rock-salt ScAs [Fm-3m] by PBE (remark: without LO-TO splitting) → maximum zone-center phonon frequency (no LO-TO splitting) 233 cm^-1
MgGeN2 [R3m], at 5 GPa by PET-OMAD-S (machine-learned potential) (remark: without LO-TO splitting) → maximum zone-center phonon frequency (no LO-TO splitting) 835 cm^-1